First-principles data

crystal, symmetry, system, method, WF [eV]
InNb2S4, R-3m, (0001)-oriented surface, r²SCAN+rVV10, 6.09